{"formula": "barium thiocyanate", "sg": "C2/c", "xc": "r2SCAN meta-GGA", "formation energy from the elements [eV/atom]": -0.59}
{"formula": "AgPbF6", "sg": "P-1", "xc": "r2SCAN meta-GGA", "formation energy from the elements [eV/atom]": -1.78}
{"formula": "Sc2TiO5", "sg": "Cmc21", "xc": "r2SCAN meta-GGA", "formation energy from the elements [eV/atom]": -3.68}
{"formula": "Co2Al5", "sg": "P6_3/mmc", "xc": "r2SCAN meta-GGA", "formation energy from the elements [eV/atom]": -0.41, "expt.": "formation enthalpy = -70 kcal/mol (hexagonal)"}
{"formula": "HfMoN2", "sg": "Pnma", "xc": "HSE06 hybrid DFT", "formation energy from the elements [eV/atom]": -1.16}
{"formula": "beta-potassium silanide", "xc": "r²SCAN+rVV10", "formation energy from the elements [eV/atom]": -0.20}
{"formula": "FeB-type hafnium monosilicide", "sg": "Pnma", "xc": "DFT (PBEsol)", "formation energy from the elements [eV/atom]": -0.90, "expt.": "formation enthalpy = -34 kcal/mol, or -0.737 eV/atom (298 K, listed as formation energy)"}
{"formula": "Al2GeTe", "sg": "I-42d", "xc": "r2SCAN meta-GGA", "formation energy from the elements [eV/atom]": -0.27}
{"formula": "Al2SnTe", "sg": "I-42d", "xc": "r²SCAN+rVV10", "formation energy from the elements [eV/atom]": -0.14}
{"formula": "Ca2InN", "sg": "Cmcm", "xc": "r2SCAN meta-GGA", "formation energy from the elements [eV/atom]": -0.84}
{"formula": "ZrMnAl", "sg": "Amm2", "xc": "r2SCAN meta-GGA", "formation energy from the elements [eV/atom]": -0.42}
{"formula": "Mg6Ni16As7", "sg": "Fm-3m", "xc": "r2SCAN meta-GGA", "formation energy from the elements [eV/atom]": -0.34}
{"formula": "calcium bisulfide", "sg": "Pnnm", "xc": "r2SCAN meta-GGA", "formation energy from the elements [eV/atom]": -1.07}
{"formula": "rock-salt AgF", "sg": "Fm-3m", "xc": "r2SCAN meta-GGA", "formation energy from the elements [eV/atom]": -1.14, "expt.": "formation enthalpy = -48.5 kcal/mol (NaCl type, 298 K)"}
{"formula": "ordered Mg0.5Cd0.5", "sg": "Pmma", "xc": "r2SCAN meta-GGA", "formation energy from the elements [eV/atom]": -0.10, "expt.": "formation enthalpy = -16.3 kJ/mol for MgCd, or -0.0846 eV/atom (B19)"}
{"formula": "K2In7", "sg": "P-3m1", "xc": "r2SCAN meta-GGA", "formation energy from the elements [eV/atom]": -0.20}
{"formula": "AuAsS", "sg": "P2_1/c", "xc": "vdW-DF3-opt2", "formation energy from the elements [eV/atom]": 0.09}
{"formula": "K4NaCl5", "sg": "R-3m", "xc": "r²SCAN+rVV10", "formation energy from the elements [eV/atom]": -2.25}
{"formula": "beta-FeB", "sg": "Pnma", "xc": "r2SCAN meta-GGA", "formation energy from the elements [eV/atom]": -0.25, "expt.": "formation enthalpy = -71.13 kJ/mol (298 K)"}
{"formula": "BiInS2", "sg": "P2_1/m", "xc": "r2SCAN meta-GGA", "formation energy from the elements [eV/atom]": -0.55}
{"formula": "Sr2MgH6", "sg": "P-3m1", "xc": "r2SCAN meta-GGA", "formation energy from the elements [eV/atom]": -0.54}
{"formula": "Li4SeO5", "sg": "C2/c", "xc": "HSE06 hybrid DFT", "formation energy from the elements [eV/atom]": -1.65}
{"formula": "α-silver gallium oxide", "xc": "r²SCAN+rVV10", "formation energy from the elements [eV/atom]": -1.47}
{"formula": "wurtzite cadmium telluride", "xc": "r2SCAN meta-GGA", "formation energy from the elements [eV/atom]": -0.57, "expt.": "CdTe (F-43m): formation enthalpy = -92 kJ/mol (298 K)"}
{"formula": "LiFeAlH6", "sg": "P6_3", "xc": "r2SCAN meta-GGA", "formation energy from the elements [eV/atom]": -0.23}
{"formula": "Na5Hf2F13", "sg": "C2/m", "xc": "r2SCAN meta-GGA", "formation energy from the elements [eV/atom]": -3.61}
{"formula": "Sc6FeAs2", "sg": "P-62m", "xc": "DFT (PBEsol)", "formation energy from the elements [eV/atom]": -0.75}
{"formula": "Ag2BeSnTe4", "sg": "I-4", "xc": "r²SCAN+rVV10", "formation energy from the elements [eV/atom]": -0.21}
{"formula": "Sr2AlO4", "sg": "I4/mmm", "xc": "r2SCAN meta-GGA", "formation energy from the elements [eV/atom]": -2.91}
{"formula": "Li2AgF5", "sg": "C2/c", "xc": "r2SCAN meta-GGA", "formation energy from the elements [eV/atom]": -2.17}
{"formula": "YPd2Al", "sg": "P6_3/mmc", "xc": "r2SCAN meta-GGA", "formation energy from the elements [eV/atom]": -0.96}
{"formula": "Sc3In5TaO14", "sg": "P321", "xc": "DFT (PBEsol)", "formation energy from the elements [eV/atom]": -2.20}